Calculated properties

CH3CH2CH2N(CH3)CH3 adsorbed on Al-terminated θ-CuAl2(001) was studied in detailed balance with unit sticking on rev-vdW-DF2 (remark: this method missed its lab check on binding energies), where its log10(kd/s⁻¹) for desorption at 200 °C equals 7.5, its log10(kd/s⁻¹) for desorption at 300 °C equals 9.3 and its log10(kd/s⁻¹) for desorption at 400 °C equals 10.5. the Si-terminated C54-TiSi2(111) surface with adsorbed cyclo[CH2CH2CH2CHCH] was studied in detailed balance with unit sticking on rev-vdW-DF2 (remark: this method missed its lab check on binding energies), where its log10(kd/s⁻¹) for desorption at 200 °C equals 10.3, its log10(kd/s⁻¹) for desorption at 300 °C equals 11.6 and its log10(kd/s⁻¹) for desorption at 400 °C equals 12.5. Al/Co-terminated CoAl(110) with adsorbed Al(C2H5)3 was studied in detailed balance with unit sticking on r²SCAN+rVV10//rev-vdW-DF2 (remark: the same calculation in rev-vdW-DF2 missed its lab check on binding energies; some starts fell apart, so it may be short-lived; the slab's lower magnetic state isn't used), where its log10(kd/s⁻¹) for desorption at 200 °C equals -1.1, its log10(kd/s⁻¹) for desorption at 300 °C equals 2.3 and its log10(kd/s⁻¹) for desorption at 400 °C equals 4.6. the AlH3(N(CH3)3) surface species on Rh(111) was studied in detailed balance with unit sticking on r²SCAN+rVV10//rev-vdW-DF2 (remark: the same calculation in rev-vdW-DF2 missed its lab check on binding energies; the slab's lower magnetic state isn't used), where its log10(kd/s⁻¹) for desorption at 200 °C equals -31.7, its log10(kd/s⁻¹) for desorption at 300 °C equals -23.3 and its log10(kd/s⁻¹) for desorption at 400 °C equals -17.4. Al(N(CH3)2)F2/γ-TiAl(110) (Al termination) was studied in detailed balance with unit sticking on r²SCAN+rVV10//rev-vdW-DF2 (remark: the same calculation in rev-vdW-DF2 missed its lab check on binding energies; the slab's lower magnetic state isn't used), where its log10(kd/s⁻¹) for desorption at 200 °C equals -10.9, its log10(kd/s⁻¹) for desorption at 300 °C equals -5.8 and its log10(kd/s⁻¹) for desorption at 400 °C equals -2.3. NiF2/δ-Ni2Si(100) (Ni-terminated, axes b < a < c) was studied in detailed balance with unit sticking on optB88-vdW//rev-vdW-DF2 (remark: the same calculation in rev-vdW-DF2 missed its lab check on binding energies; a pose with a barely broken bond is lower; some starts fell apart, so it may be short-lived), where its log10(kd/s⁻¹) for desorption at 200 °C equals -13.1, its log10(kd/s⁻¹) for desorption at 300 °C equals -8.0 and its log10(kd/s⁻¹) for desorption at 400 °C equals -4.4. CH3NCH2(ads) on W(110) was studied in detailed balance with unit sticking on r²SCAN+rVV10//rev-vdW-DF2 (remark: the same calculation in rev-vdW-DF2 missed its lab check on binding energies), where its log10(kd/s⁻¹) for desorption at 200 °C equals -15.8, its log10(kd/s⁻¹) for desorption at 300 °C equals -9.9 and its log10(kd/s⁻¹) for desorption at 400 °C equals -5.9. Within detailed balance with unit sticking on rev-vdW-DF2, chd adsorbed on Si-terminated Mo5Si3(110) (chd: 1,3-cyclohexadiene) (remark: this method missed its lab check on binding energies) is found to have a log10(kd/s⁻¹) for desorption at 200 °C of -0.4, a log10(kd/s⁻¹) for desorption at 300 °C of 2.9 and a log10(kd/s⁻¹) for desorption at 400 °C of 5.2. CH2CO(ads) on Ir(111) was studied in detailed balance with unit sticking on rev-vdW-DF2 (remark: this method missed its lab check on binding energies), where its log10(kd/s⁻¹) for desorption at 200 °C equals -0.6, its log10(kd/s⁻¹) for desorption at 300 °C equals 2.7 and its log10(kd/s⁻¹) for desorption at 400 °C equals 4.9. Within detailed balance with unit sticking on rev-vdW-DF2, Al/Rh-terminated RhAl(110) with adsorbed HCHO (remark: this method missed its lab check on binding energies) is found to have a log10(kd/s⁻¹) for desorption at 200 °C of 5.0, a log10(kd/s⁻¹) for desorption at 300 °C of 7.1 and a log10(kd/s⁻¹) for desorption at 400 °C of 8.6. Within detailed balance with unit sticking on r²SCAN+rVV10//rev-vdW-DF2, CH3OH adsorbed on Al/Ni-terminated NiAl(110) (remark: the same calculation in rev-vdW-DF2 missed its lab check on binding energies) is found to have a log10(kd/s⁻¹) for desorption at 200 °C of 7.9, a log10(kd/s⁻¹) for desorption at 300 °C of 9.2 and a log10(kd/s⁻¹) for desorption at 400 °C of 10.1. Al(N(CH3)2)2I adsorbed on Al/Sc-terminated Al3Sc(111) was studied in detailed balance with unit sticking on r²SCAN+rVV10//rev-vdW-DF2 (remark: the same calculation in rev-vdW-DF2 missed its lab check on binding energies; some starts fell apart, so it may be short-lived), where its log10(kd/s⁻¹) for desorption at 200 °C equals -3.9, its log10(kd/s⁻¹) for desorption at 300 °C equals 0.3 and its log10(kd/s⁻¹) for desorption at 400 °C equals 3.1. Within detailed balance with unit sticking on r²SCAN+rVV10//rev-vdW-DF2, Si3H8 on CsCl-type RuSi(110) terminated by both Ru and Si (remark: the same calculation in rev-vdW-DF2 missed its lab check on binding energies; an adsorbate has partly split) is found to have a log10(kd/s⁻¹) for desorption at 200 °C of -25.0, a log10(kd/s⁻¹) for desorption at 300 °C of -17.3 and a log10(kd/s⁻¹) for desorption at 400 °C of -11.8. Within detailed balance with unit sticking on optB88-vdW//rev-vdW-DF2, Mo(CO)6(ads) on Mo(321) (remark: the same calculation in rev-vdW-DF2 missed its lab check on binding energies; some starts fell apart, so it may be short-lived) is found to have a log10(kd/s⁻¹) for desorption at 200 °C of -33.5, a log10(kd/s⁻¹) for desorption at 300 °C of -24.2 and a log10(kd/s⁻¹) for desorption at 400 °C of -17.7. MoOI2 adsorbed on Si-terminated tetragonal MoSi2(112) was studied in detailed balance with unit sticking on RPBE//rev-vdW-DF2 (remark: the same calculation in rev-vdW-DF2 missed its lab check on binding energies; some starts fell apart, so it may be short-lived), where its log10(kd/s⁻¹) for desorption at 200 °C equals -11.3, its log10(kd/s⁻¹) for desorption at 300 °C equals -6.0 and its log10(kd/s⁻¹) for desorption at 400 °C equals -2.3. CO2 adsorbed on Pt(111) was studied in detailed balance with unit sticking on rev-vdW-DF2 (remark: this method missed its lab check on binding energies), where its log10(kd/s⁻¹) for desorption at 200 °C equals 12.3, its log10(kd/s⁻¹) for desorption at 300 °C equals 12.5 and its log10(kd/s⁻¹) for desorption at 400 °C equals 12.6.